Crystal  Space group  Case  Method  Ionization potential [eV]
AlB2P2As  I-4m2  (100) surface, 3.4 Å film  GGA-PBEsol  4.85
Rb2Cd2SSe2  C2/m  (110) surface, 12.2 Å film  LDA  4.23